Calculated properties

[GGA-PBE] ordered CoGe0.4Si0.6 (P4/mmm), biaxial ε∥ = +1%, (001) plane: lattice constant a = 2.818 Å, lattice constant c = 14.60 Å, density = 7.507 g/cm³, mean distance to the nearest neighbour = 2.432 Å, shortest distance from Ge to its first shell of neighbours = 2.529 Å, longest distance from Ge to its first shell of neighbours = 3.114 Å
[GGA-PBEsol] InGaO3 (C2/m): lattice constant a = 11.23 Å, lattice constant b = 3.151 Å, lattice constant c = 6.758 Å, density = 6.668 g/cm³, mean distance to the nearest neighbour = 1.972 Å, β of the conventional cell = 104.3 °
[GGA-PBE] Pt3Pd2Ni3Si4 (Pm), uniaxial strain ∥ [001]: +0.5%: lattice constant a = 6.294 Å, lattice constant b = 3.581 Å, lattice constant c = 7.216 Å, density = 11.09 g/cm³, mean distance to the nearest neighbour = 2.348 Å, shortest distance from Si to its first shell of neighbours = 2.212 Å
[GGA-PBE] ordered In0.5GaAl0.5O3 (R3): lattice constant a = 5.134 Å, lattice constant c = 13.62 Å, density = 6.043 g/cm³, mean distance to the nearest neighbour = 1.950 Å
[r2SCAN+D3(BJ)] Hf2ZrS5Se (P3m1): lattice constant a = 3.657 Å, lattice constant c = 17.73 Å, density = 5.559 g/cm³, mean distance to the nearest neighbour = 2.558 Å, shortest distance from S to its first shell of neighbours = 2.529 Å, longest distance from S to its first shell of neighbours = 2.560 Å
[PBE+D3(BJ)] ordered SnS1.5Te0.5 (P3m1), biaxial ε∥ = +1.2%, (0001) plane: lattice constant a = 3.792 Å, lattice constant c = 23.97 Å, density = 5.133 g/cm³, mean distance to the nearest neighbour = 2.671 Å, shortest distance from Sn to its first shell of neighbours = 2.612 Å, longest distance from Sn to its first shell of neighbours = 2.924 Å
[PBE+D3(BJ)] Pt3S2Se4 (P-3m1), uniaxial strain ∥ [11-20]: +1.5%: lattice constant a = 3.707 Å, lattice constant c = 14.23 Å, density = 9.375 g/cm³, mean distance to the nearest neighbour = 2.472 Å, shortest distance from Pt to its first shell of neighbours = 2.432 Å, longest distance from Pt to its first shell of neighbours = 2.520 Å
[GGA-PBEsol] HfV3O8 (Pm): lattice constant a = 5.855 Å, lattice constant b = 3.779 Å, lattice constant c = 8.878 Å, density = 3.884 g/cm³, mean distance to the nearest neighbour = 1.810 Å, β of the conventional cell = 91.21 °